Calculated properties

* CsNa3Ga4Sb16 (P21/m): HSE06 calculated energy band gap 0.74 eV
* SrPt3Ga6 (P21/m), (10-2) surface: r2SCAN electron work function 3.39 eV